Simulation summary

crystal  case  theory  remark  gallium-71 quadrupolar coupling C_Q [MHz]
low-density a-InGaZnO4 model with ρ = 5.24 g·cm⁻³  Ga atom (bonded to 5 O at 1.83 to 2.15 Å), defect-free, quenched sample 7  HSE06 on r2SCAN geometries  such values missed their lab check; a learned potential made the glass  -13.3